Simulation summary

In4Te3S [Fmm2]
functional: PBEsol
remark: doubtful: the cell and its end members may not have kept one structure
mixing enthalpy with respect to I4/mcm InTe and I4/mcm InS: 18.63 meV/atom